DFT results

r²SCAN with spin-orbit coupling predicts that B1 magnesium selenide has a spin-orbit split-off energy Δ<sub>SO</sub> (r2SCAN) of 0.415 eV, a r2SCAN spin splitting at the valence band maximum of 0.000 meV, a r²SCAN linear spin-splitting constant α<sub>VBM</sub> of 0.00 eV Å, a proportion of Rashba-type spin texture at the VB edge calculated with r²SCAN of 0.00 % and a r2SCAN spin splitting at the conduction band minimum of 0.000 meV.